| formula | system | theory | remark | impurity-induced excess boundary resistance (resistance × area) [fΩ m²] | Sharvin-corrected specific resistance [fΩ m²] | average probability of electron reflection [%] | area-normalized Landauer conductance [×10¹⁵ S/m²] |
|---|---|---|---|---|---|---|---|
| W-doped Σ3 (110) twist grain boundary of bcc Mo | Mo-site substitution, solute areal density 1.19 nm⁻² | LAK + Landauer transport | the same calculation in r2SCAN missed its lab check on pure metals' clean boundaries; the solute hardly binds there; the solute's site lies off the boundary plane; may not be converged | 0.012 | 0.804 | 47.2 | 0.5873 |
| hcp Ru (21-31) twin grain boundary with Al solute atoms | Ru-site substitution, solute areal density 1.07 nm⁻² | LAK + Landauer transport | the same calculation in r2SCAN missed its lab check on pure metals' clean boundaries; may not be converged | 0.060 | 0.838 | 56.0 | 0.6685 |
| oxygen impurity at a Σ13 (320)/[001] symmetric tilt grain boundary in face-centered cubic copper | interstitial dopant, areal concentration 1.45×10¹⁸ m⁻² | r²SCAN + Landauer transport | this method missed its lab check on pure metals' clean boundaries; may not be converged | 0.164 | 0.282 | 24.7 | 0.8773 |